Computed values

Q: What does PET-MAD-S 1.6+D3(BJ) (machine-learned potential) give for the (100) surface plane of Cs$_2$MgSnTe$_4$ in I$\bar{4}$2m, tetragonal (13.6 Å film)?
A: The E$_{surf}$ is 0.28 J m-2.

Q: What does SG4 give for the (100) surface plane of NbW$_4$Mo in C2/m, monoclinic (3.9 Å film) (remark: doubtful: it includes the strain energy of another functional's geometry)?
A: The E$_{surf}$ is 3.76 J m-2.

Q: What does HSE give for the (110) surface plane of Nb$_4$Ru$_5$Zn in P4/mmm, tetragonal (4.4 Å film) (remark: doubtful: it includes the strain energy of another functional's geometry)?
A: The E$_{surf}$ is 2.19 J m-2.

Task: estimate the HSE result for the (100) surface plane of BaCoSi$_2$ in Pmmn, orthorhombic (5.8 Å film) (remark: doubtful: it includes the strain energy of another functional's geometry).
Answer: E$_{surf}$ 1.05 J m-2

Task: estimate the SOGGA result for the (10$\bar{1}$1) surface plane of lead hafnate in R$\bar{3}$, rhombohedral (13.9 Å film) (remark: doubtful: it includes the strain energy of another functional's geometry).
Answer: E$_{surf}$ 0.94 J m-2

Q: What does HSE give for the (10$\bar{1}$0) surface plane of Mg$_3$La$_3$Au$_2$In in P$\bar{6}$2m, hexagonal (13.1 Å film) (remark: doubtful: it includes the strain energy of another functional's geometry)?
A: The E$_{surf}$ is 1.02 J m-2.

Q: What does HSE give for the (010) surface plane of BeZnTe$_2$ in Cm, monoclinic (8.2 Å film)?
A: The E$_{surf}$ is 0.32 J m-2.

Q: What does rigid-ion Morse (force field) give for the (010) surface plane of magnesium orthogermanate in Pbam, orthorhombic (18.0 Å film)?
A: The E$_{surf}$ is 1.59 J m-2.

Task: estimate the r²SCAN result for the (010) surface plane of La$_2$AlSi in Amm2, orthorhombic (11.2 Å film).
Answer: E$_{surf}$ 1.17 J m-2

Task: estimate the GAM result for the (110) surface of InAl5 in P4/mmm (4.2 Å film).
Answer: E$_{surf}$ 1.49 J m-2

Task: estimate the r²SCAN result for the (010) surface plane of K$_2$Cd$_3$SnP$_4$ in Cm, monoclinic (8.6 Å film).
Answer: E$_{surf}$ 0.51 J m-2

Task: estimate the BLYP result for the (110) surface of MgPd2Ga in Fm-3m (4.4 Å film) (remark: doubtful: it includes the strain energy of another functional's geometry).
Answer: E$_{surf}$ 0.62 J m-2